Calculated properties

Calculations on trigonal TaNbMo2Co8 in P3m1 with RPBE yield a density of states within about 0.4 eV of the Fermi level of 1.456 states/eV per atom, a spin polarisation near the Fermi level of -8.20 % and a largest spin moment on one atom of 0.736 μB.
With PBE, we obtain for hexagonal Ti12Cd2TlSn in P-6m2 (remark: doubtful: it includes the strain energy of another functional's geometry) a formation energy of 0.0 eV/atom.
Calculations on rhombohedral PtCo3SnS2 in R-3m (+1.6% strain applied along the [0001] axis) with PBEsol yield a magnetic moment of 0.4 μB/atom.
Calculations on orthorhombic GeSiCSn in Pmn21 (-1% strain applied along the [001] axis) with PBEsol yield a volume of 18 Å³/atom.